DFT results

NaLi9Pt7As4 (space group P-6)
functional: r2SCAN+rVV10
volume per atom: 14.9 Å3/atom

Rb4BP2 (space group R-3m)
functional: r2SCAN+rVV10
volume per atom: 35.3 Å3/atom